Calculated properties

Calculations on BaSrBiTaO<sub>6</sub> [No. 146] with r²SCAN+D3(BJ)-ATM yield a formation energy from the elements of -2.8 eV atom⁻¹.
Calculations on MgSn<sub>4</sub>Se<sub>5</sub> [No. 166] (+1% biaxial strain in the (0001) plane) with DFT (r2SCAN) yield a near-Fermi-level density of states (DOS, window half-width ≈ 0.2 eV) of 0.013 states/eV per atom, a strain energy per atom of 1.311 meV/atom and a mean in-plane normal stress in the tension-positive convention of 0.815 GPa.
Calculations on Mn2FeSn [F-43m] with DFT (PBEsol) (remark: doubtful) yield a formation energy from the elements of 0.1 eV atom⁻¹.
With DFT (PBEsol), we obtain for AuPbBi [No. 156] a B<sub>0</sub> of 38 GPa.